{"compound": "SiO₂/Si(001) stack compressed biaxially by 1.5%", "system": "Si atom (bonded to 4 Si at 2.34 to 2.58 Å; 2.1 Å from the defect's centre; 6.3 Å into the Si from the interface) at a Si vacancy (charge -1; spin moment 1 μB; 7.7 Å into the Si from the interface) in a stack", "method": "PBEsol ΔSCF on HSE06 geometries", "remark": "atoms' shifts narrowly missed their lab check; one small model of the interface; the frozen core made Si's shifts 12% too large in test molecules; not converged with the cell's size", "silicon 2p chemical shift excluding final-state screening, referred to the average photoemission line inside the Si without the defect [eV]": -0.43}